Calculated properties

| Compound | Symmetry | Method | Surface energy [J/m^2] |
|---|---|---|---|
| FeIn(BO₃)₂(01-12) surface | R-3 | r2SCAN+U | 1.06 |